First-principles data

RPBE ΔSCF on r2SCAN+rVV10 geometries run on bare (110)-oriented molybdenum surface, surface Mo atom (bonded to H and 10 Mo; level with the adsorbate-free surface's top heavy atom; one of 2 alike) beside the adsorbed product of the step EtSH → SEt* + H* (EtSH dissociates at a bond to H), surface coverage 0.89 nm⁻² (remark: its lab check passed, but had no case like this; the product may have lower forms) finished: Mo 3d5/2 BE (vs. E_F, one-point calibration to experiment) = 227.72 eV, Mo 3d5/2 CLS relative to the substrate component = -0.17 eV